Calculated properties

Calculations on Ag2 Fe1 O8 Ru1 (I-4, #82) with AM05 yield a net moment of 0.11 μB per atom.
With DFT-r2SCAN, we obtain for a Ga2 Ti5 Zn1(1 0 0) slab (I4/mmm, #139) (film 4.0 angstroms in thickness) a density of states within about 0.2 eV of the Fermi level of 1.293 states/eV per atom.
With DFT-r2SCAN, we obtain for Co4 Cu2 Nb3 Ti1 (Amm2, #38) (remark: doubtful: the cell and its end members may not have kept one structure) an energy of mixing from Ti2Co2Cu and Nb2Co2Cu in the P4/mbm structure of 7.964 meV/atom.
Calculations on the (11-20) surface of TaTi2O6 (P-31m) (9.9 Å film) with DFT-PBEsol yield a work function of 4.35 eV.